First-principles data

- Bi<sub>3</sub>SnAu<sub>3</sub> in #148: MS-B86bl (remark: doubtful: it includes the strain energy of another functional's geometry) formation energy 0.0 eV/atom
- TcKRb<sub>2</sub>O<sub>4</sub> in #82, (100) surface plane, slab thickness = 12.7 Å: SCAN+rVV10 calculated smallest direct gap 0.666 eV
- Zr3Co2PdAl3 in P31m, neutral Al-on-Co antisite, 27-atom cell: r2SCAN mean outward shift of the defect site's first shell of neighbours 0.097 Å, largest shift of a host atom 0.149 Å
- Nb3Rh7 in C2/m, (100) surface, 13.7 Å film: HSE06 calculated band gap 0.0 eV
- Ga<sub>2</sub>AgAu<sub>7</sub>Sb<sub>2</sub> in #139, neutral interstitial carbon (C<sub>i</sub>), supercell size: 24 atoms, reference: pure elements: r2SCAN+SOC (remark: doubtful: it includes the strain energy of another functional's geometry) formation energy 3.1 eV
- GaTi<sub>5</sub>Sb<sub>2</sub> in #140, (101) surface plane, slab thickness = 4.6 Å: r2SCAN work function 4.0 eV
- Ga<sub>4</sub>RhLaGe<sub>2</sub> in #123: LDA formation energy -0.6 eV/atom
- rhombohedral perovskite lanthanum cobaltate: r2SCAN lattice constant a 5.423 Å, lattice constant c 12.97 Å [experimental value: a = 5.445, c = 13.092 Å (rhombohedral perovskite (hexagonal axes), ceramic, X-ray diffraction)]
- Al<sub>5</sub>Rh<sub>6</sub>Ti in #65, neutral vacant rhodium site (VRh) (next to 7 Al and 1 Ti), 36-atom supercell: HISS density of states within about 0.4 eV of the Fermi level 0.213 states/eV per atom
- RbAlSbH in R3m, (11-20) surface, 17.5 Å film: HSE06 electron affinity 2.2 eV
- Y2Sc3AlN6 in C2, neutral Y vacancy (site 1 of 2), 48-atom cell: r2SCAN (remark: doubtful: the moment doesn't fit the electron count, so bands are partly filled on this k-mesh) net spin moment of the cell 1.596 μB, largest spin moment on one atom 0.494 μB
- GaTi<sub>3</sub> in #59, (100) surface plane, slab thickness = 6.9 Å: WC work function 3.9 eV
- Ba4SeTe3 in Cmmm, P substituting for Se, 1 in 4: r2SCAN lattice constant a 9.828 Å, lattice constant b 13.91 Å, lattice constant c 4.935 Å, mean distance from the doped site to its 6 nearest neighbours 3.408 Å, change in volume per atom -0.039 %
- RbKCdO2 in I4mm, (110) surface, 11.3 Å film: HSE06 ionization potential 4.8 eV
- IrAsSe in #198: r2SCAN onset of strong absorption (10 per μm) 2.248 eV, reflectance at 589 nm 44.91 %, refractive index at 589 nm 5.057, extinction coefficient at 589 nm 0.171, refractive index at 193 nm 1.620, extinction coefficient at 193 nm 2.365
- ScAuIn in P-62m: r2SCAN+SOC (remark: doubtful: it includes the strain energy of another functional's geometry) formation energy -0.8 eV/atom
- Cd3SSe2 in P31m, P substituting for Se (site 2 of 2), 1 in 12: PBEsol substitution energy 2.1 eV
- NiCO<sub>5</sub> in #1: rVV10 (remark: without LO-TO splitting) highest zone-center phonon 1431 cm-1
- Ti<sub>10</sub>BC<sub>5</sub>Si<sub>4</sub> in #10: rMS-RPBEl (remark: doubtful: it includes the strain energy of another functional's geometry) formation energy -0.8 eV/atom
- delafossite CoPdO<sub>2</sub> in #166: r2SCAN density of states within about 0.4 eV of the Fermi level 0.174 states/eV per atom
- Ag3Cu2 in P4/mmm, Cd substituting for Ag (next to 12 Ag), 1 in 24: PBEsol density of states within about 0.4 eV of the Fermi level 0.280 states/eV per atom
- L21 SnNi<sub>2</sub>Nb, neutral vacant nickel site (VNi), 32-atom supercell: AM05 density of states within about 0.4 eV of the Fermi level 0.737 states/eV per atom
- Ga<sub>2</sub>ScLa in #123, lithium substitutional on gallium (LiGa), dopant: Li, 25%: HISS density of states within about 0.4 eV of the Fermi level 0.468 states/eV per atom
- Fe<sub>2</sub>EuSi<sub>2</sub> in #139: r2SCAN density of states within about 0.2 eV of the Fermi level 0.879 states/eV per atom, spin polarisation near the Fermi level 17.06 %, largest spin moment on one atom 6.324 μB